Simulation summary

Within HSE06 on r2SCAN geometries, an O atom (bonded to 2 In, 1 Ga and 1 Zn; 3.65 Å from the defect) at an O vacancy holding two H (charge +2; as one H on metal and a hydroxyl; the missing O was bonded to 3 In and 1 Zn; nearest metals In at 2.1 Å, In at 2.2 Å, Zn at 2.7 Å, In at 2.7 Å and Zn at 2.9 Å) in amorphous In-Ga-Zn oxide (In:Ga:Zn = 3:1:1) (remark: such values missed their lab check; a learned potential made the glass) is found to have a ¹⁷O quadrupole coupling C_Q (eQV_zz/h) of 4.36 MHz.

Within LAK ΔSCF on r2SCAN geometries, a Zn atom (neighbours O at 1.98, 1.99 and 2.01 Å; H at 1.66 Å; nearest metal Zn at 2.69 Å; 1.66 Å from the defect) at an O vacancy holding two H (charge +2; as one H on metal and a hydroxyl; the missing O was bonded to 4 Zn; nearest metals Zn at 1.9 Å, Zn at 2.0 Å, Zn at 2.2 Å, Zn at 2.4 Å and Zn at 2.7 Å) in amorphous indium-zinc oxide (1:5 In:Zn) (remark: not checked against measurements; a learned potential made the glass; without the cell's charged background, about 0.2 eV higher per unit of positive charge) is found to have a Zn 2p XPS binding energy shift vs. the mean over Zn atoms in the defect-free film of 0.36 eV.

Within rev-vdW-DF2, an ordered monolayer of the carboxylic acid C5H10O2 (R-COOH → RCOO* + ½ H2, R = butyl) on bare WC(0001), ending in W (remark: this kind of calculation missed its lab check; at one density or more, a carboxylate has bent over, and binds through its carbon too) is found to have a packing density with the lowest energy per molecule among 3.9, 4.55 and 5.47 of 5.47 molecules/nm².

a Si dangling bond (backed by three O) with added SH near the interface of SiO2 on Si(110) (in the amorphous SiO$_2$, 4.3 Å away from interface 2) was studied in r2SCAN meta-GGA (remark: one site in one model; the site was built around H, so may be tight; a lower structure may be missing; not checked against measurements), where its passivation reaction energy (negative if exothermic) exchanging atoms with orthorhombic S8 and H2 molecules (Fermi level at mid-gap of Si) equals -2.16 eV and its defect passivation energy with H$_2$S as the reactant and 1/2 H$_2$ as the byproduct (Fermi energy at the center of the silicon bandgap, negative if exothermic) equals -1.88 eV.